First-principles data

* bare Cu(111) surface relative to amorphous SiO2 with 4.1 OH nm⁻², initial uptake of bis(cyclopentadienyl)dimethylhafnium after the inhibitor bis(dimethylamino)dimethylsilane (100 Pa; a full layer wherever it stays), precursor partial pressure 10 Pa: transition-state theory on rev-vdW-DF2//r2SCAN+rVV10 (no better than guessing on published processes) (remark: this method missed its lab check on sticking probabilities; first steps on ideal surfaces, not a film's selectivity; one patch of a glass that a learned potential made; the limits are for a further step that takes 1 s or no time; the slab has a lower form; this approach missed its lab check on selectivity; uptake on Cu(111) may be too high; uptake on SiO2 is rough) lower bound on log10(r_uptake on Cu(111) / r_uptake on SiO2) at 150 °C 4.5, lower bound on log10(r_uptake on Cu(111) / r_uptake on SiO2) at 250 °C 3.5, upper limit of the log10 uptake-rate ratio Cu(111)/SiO2 at 150 °C 10.1, upper limit of the log10 uptake-rate ratio Cu(111)/SiO2 at 250 °C 8.3